Computed values

Compound; Space group; Theory; Result
KCoNp2S4; Cmcm; r²SCAN; "EFG Vzz (K) -0.66 ×10²¹ V/m²; EFG asymmetry parameter η at the K site 0.59; absolute value of eQV_zz/h at the potassium nucleus 0.958 MHz; highest nuclear quadrupole resonance frequency of potassium 0.506 MHz; EFG Vzz (Co) 3.70 ×10²¹ V/m²; EFG asymmetry parameter η at the Co site 0.03"
Co3SnN; Fd-3m; r²SCAN; "EFG Vzz (N) 0.45 ×10²¹ V/m²; EFG asymmetry parameter η at the N site 0.57; absolute value of eQV_zz/h at the nitrogen nucleus 0.224 MHz; highest nuclear quadrupole resonance frequency of nitrogen 0.200 MHz"
Zr2Co2Ag; P4/mbm; r²SCAN; "EFG Vzz (Zr) 6.15 ×10²¹ V/m²; EFG asymmetry parameter η at the Zr site 0.47; absolute value of eQV_zz/h at the zirconium nucleus 26.2 MHz; highest nuclear quadrupole resonance frequency of zirconium 7.55 MHz; EFG Vzz (Co) -2.79 ×10²¹ V/m²; EFG asymmetry parameter η at the Co site 0.82"
MgSnSi2O6; C2/c; r²SCAN; "EFG Vzz (Mg) 3.72 ×10²¹ V/m²; EFG asymmetry parameter η at the Mg site 0.71; absolute value of eQV_zz/h at the magnesium nucleus 17.9 MHz; highest nuclear quadrupole resonance frequency of magnesium 4.98 MHz; EFG Vzz (Sn) -23.8 ×10²¹ V/m²; EFG asymmetry parameter η at the Sn site 0.33"
Ca2ZnSn; P21/m; r²SCAN; "EFG Vzz (Zn) 9.67 ×10²¹ V/m²; EFG asymmetry parameter η at the Zn site 0.27; absolute value of eQV_zz/h at the zinc nucleus 28.5 MHz; highest nuclear quadrupole resonance frequency of zinc 8.44 MHz; EFG Vzz (Sn) -2.06 ×10²¹ V/m²; EFG asymmetry parameter η at the Sn site 0.75"
UWO5; P2221; r²SCAN+U; "EFG Vzz (W) 39.9 ×10²¹ V/m²; EFG asymmetry parameter η at the W site 0.31"
V4CAs2; Pbam; r²SCAN; "EFG Vzz (C) -0.58 ×10²¹ V/m²; EFG asymmetry parameter η at the C site 0.72; EFG Vzz (As) -8.27 ×10²¹ V/m²; EFG asymmetry parameter η at the As site 0.70; absolute value of eQV_zz/h at the arsenic nucleus 62.2 MHz; highest nuclear quadrupole resonance frequency of arsenic 33.5 MHz"
Tl3Bi2AsTe6; C2/m; r²SCAN+rVV10; "EFG Vzz (Bi) -2.49 ×10²¹ V/m²; EFG asymmetry parameter η at the Bi site 0.34; absolute value of eQV_zz/h at the bismuth nucleus 25.4 MHz; highest nuclear quadrupole resonance frequency of bismuth 4.20 MHz; EFG Vzz (As) 0.85 ×10²¹ V/m²; EFG asymmetry parameter η at the As site 0.92"
TiPd4In3; P4/mmm; r²SCAN; "EFG Vzz (Ti) 0.24 ×10²¹ V/m²; EFG asymmetry parameter η at the Ti site 0.00; absolute value of eQV_zz/h at the titanium nucleus 1.46 MHz; highest nuclear quadrupole resonance frequency of titanium 0.313 MHz; EFG Vzz (Pd) -1.84 ×10²¹ V/m²; EFG asymmetry parameter η at the Pd site 0.20"
Ni2SbTe; Pbcm; r²SCAN; "EFG Vzz (Sb) 9.99 ×10²¹ V/m²; EFG asymmetry parameter η at the Sb site 0.20; absolute value of eQV_zz/h at the antimony nucleus 131 MHz; highest nuclear quadrupole resonance frequency of antimony 39.0 MHz; EFG Vzz (Te) -1.52 ×10²¹ V/m²; EFG asymmetry parameter η at the Te site 0.23"
Ag3Zn3Al2; C2/m; r²SCAN; "EFG Vzz (Al) 1.16 ×10²¹ V/m²; EFG asymmetry parameter η at the Al site 0.75; absolute value of eQV_zz/h at the aluminum nucleus 4.10 MHz; highest nuclear quadrupole resonance frequency of aluminum 1.13 MHz"
Ca5CuAg2; Pbam; r²SCAN; "EFG Vzz (Cu) -3.21 ×10²¹ V/m²; EFG asymmetry parameter η at the Cu site 0.06; absolute value of eQV_zz/h at the copper nucleus 17.1 MHz; highest nuclear quadrupole resonance frequency of copper 8.55 MHz; EFG Vzz (Ag) -1.28 ×10²¹ V/m²; EFG asymmetry parameter η at the Ag site 0.15"
Sr4BiAsN; Cmcm; r²SCAN+rVV10; "EFG Vzz (Bi) -2.41 ×10²¹ V/m²; EFG asymmetry parameter η at the Bi site 0.38; absolute value of eQV_zz/h at the bismuth nucleus 24.6 MHz; highest nuclear quadrupole resonance frequency of bismuth 4.05 MHz; EFG Vzz (As) -2.12 ×10²¹ V/m²; EFG asymmetry parameter η at the As site 0.24"
HfCu2P2; P-3m1; r²SCAN; "EFG Vzz (Hf) -3.01 ×10²¹ V/m²; EFG asymmetry parameter η at the Hf site 0.00; absolute value of eQV_zz/h at the hafnium nucleus 246 MHz; highest nuclear quadrupole resonance frequency of hafnium 52.6 MHz; EFG Vzz (Cu) 0.68 ×10²¹ V/m²; EFG asymmetry parameter η at the Cu site 0.00"
Hf2Fe2Co5; Fmmm; r²SCAN; "EFG Vzz (Hf) 10.3 ×10²¹ V/m²; EFG asymmetry parameter η at the Hf site 0.03; absolute value of eQV_zz/h at the hafnium nucleus 839 MHz; highest nuclear quadrupole resonance frequency of hafnium 180 MHz; EFG Vzz (Fe) -4.56 ×10²¹ V/m²; EFG asymmetry parameter η at the Fe site 0.93"
KAgBiF5; C2/c; r²SCAN; "EFG Vzz (Bi) 20.3 ×10²¹ V/m²; EFG asymmetry parameter η at the Bi site 0.54; absolute value of eQV_zz/h at the bismuth nucleus 207 MHz; highest nuclear quadrupole resonance frequency of bismuth 33.7 MHz"
Hf2NiZn; P4/mmm; r²SCAN; "EFG Vzz (Hf) -0.69 ×10²¹ V/m²; EFG asymmetry parameter η at the Hf site 0.00; absolute value of eQV_zz/h at the hafnium nucleus 56.3 MHz; highest nuclear quadrupole resonance frequency of hafnium 12.1 MHz; EFG Vzz (Ni) -1.40 ×10²¹ V/m²; EFG asymmetry parameter η at the Ni site 0.00"
SrFeAuP; P4/nmm; r²SCAN; "EFG Vzz (Sr) -6.08 ×10²¹ V/m²; EFG asymmetry parameter η at the Sr site 0.02; absolute value of eQV_zz/h at the strontium nucleus 44.9 MHz; highest nuclear quadrupole resonance frequency of strontium 7.48 MHz; EFG Vzz (Fe) 0.82 ×10²¹ V/m²; EFG asymmetry parameter η at the Fe site 0.07"
C13H17NO3; P-1; r²SCAN+rVV10; "EFG Vzz (N) -3.79 ×10²¹ V/m²; EFG asymmetry parameter η at the N site 0.86; absolute value of eQV_zz/h at the nitrogen nucleus 1.87 MHz; highest nuclear quadrupole resonance frequency of nitrogen 1.81 MHz"
LaBi2Cu2O4Se2; I4/mmm; r²SCAN+rVV10; "EFG Vzz (O) 7.65 ×10²¹ V/m²; EFG asymmetry parameter η at the O site 0.93; absolute value of eQV_zz/h at the oxygen nucleus 4.73 MHz; highest nuclear quadrupole resonance frequency of oxygen 1.27 MHz; EFG Vzz (Se) -9.21 ×10²¹ V/m²; EFG asymmetry parameter η at the Se site 0.00"
Cs6AuH3F2; C2/m; r²SCAN+rVV10; "EFG Vzz (F) -0.135 ×10²¹ V/m²; EFG asymmetry parameter η at the F site 0.02"
BaCo2Ge2; I4/mmm; r²SCAN; "EFG Vzz (Ba) -10.3 ×10²¹ V/m²; EFG asymmetry parameter η at the Ba site 0.30; absolute value of eQV_zz/h at the barium nucleus 58.8 MHz; highest nuclear quadrupole resonance frequency of barium 29.8 MHz; EFG Vzz (Co) 1.55 ×10²¹ V/m²; EFG asymmetry parameter η at the Co site 0.15"
La4Mg3Al; R-3m; r²SCAN; "EFG Vzz (Al) -0.20 ×10²¹ V/m²; EFG asymmetry parameter η at the Al site 0.00; absolute value of eQV_zz/h at the aluminum nucleus 0.724 MHz; highest nuclear quadrupole resonance frequency of aluminum 0.217 MHz"
La2YAl3; Cmmm; r²SCAN; "EFG Vzz (Y) 0.99 ×10²¹ V/m²; EFG asymmetry parameter η at the Y site 0.58"
Ba5Sn2Te2; Cmce; r²SCAN+rVV10; "EFG Vzz (Sn) 20.9 ×10²¹ V/m²; EFG asymmetry parameter η at the Sn site 0.13; EFG Vzz (Te) 0.68 ×10²¹ V/m²; EFG asymmetry parameter η at the Te site 0.65"
Zr4Mn4Si7; I4/mmm; r²SCAN; "EFG Vzz (Mn) -2.67 ×10²¹ V/m²; EFG asymmetry parameter η at the Mn site 0.54; absolute value of eQV_zz/h at the manganese nucleus 21.3 MHz; highest nuclear quadrupole resonance frequency of manganese 6.08 MHz"
Ba3ScZn4; P4/mmm; r²SCAN; "EFG Vzz (Sc) 3.65 ×10²¹ V/m²; EFG asymmetry parameter η at the Sc site 0.00; absolute value of eQV_zz/h at the scandium nucleus 19.4 MHz; highest nuclear quadrupole resonance frequency of scandium 4.16 MHz"
low-temperature lawsonite CaAl2Si2O7(OH)2·H2O; Pna21; r²SCAN; "EFG Vzz (Ca) 1.71 ×10²¹ V/m²; EFG asymmetry parameter η at the Ca site 0.94; absolute value of eQV_zz/h at the calcium nucleus 1.69 MHz; highest nuclear quadrupole resonance frequency of calcium 0.327 MHz"
BaLaNi2As2; P-3m1; r²SCAN; "EFG Vzz (As) -5.89 ×10²¹ V/m²; EFG asymmetry parameter η at the As site 0.00; absolute value of eQV_zz/h at the arsenic nucleus 44.3 MHz; highest nuclear quadrupole resonance frequency of arsenic 22.1 MHz"
SrLaCu2Si2; P-3m1; r²SCAN; "EFG Vzz (Si) -1.40 ×10²¹ V/m²; EFG asymmetry parameter η at the Si site 0.00"
CaLaPuO6; P-31c; r²SCAN+U; "EFG Vzz (Ca) 2.74 ×10²¹ V/m²; EFG asymmetry parameter η at the Ca site 0.00; absolute value of eQV_zz/h at the calcium nucleus 2.71 MHz; highest nuclear quadrupole resonance frequency of calcium 0.580 MHz; EFG Vzz (La) 4.48 ×10²¹ V/m²; EFG asymmetry parameter η at the La site 0.00"
Fr3K(TeO3)2; P-3m1; r²SCAN+rVV10; "EFG Vzz (O) 10.8 ×10²¹ V/m²; EFG asymmetry parameter η at the O site 0.14; absolute value of eQV_zz/h at the oxygen nucleus 6.68 MHz; highest nuclear quadrupole resonance frequency of oxygen 2.00 MHz"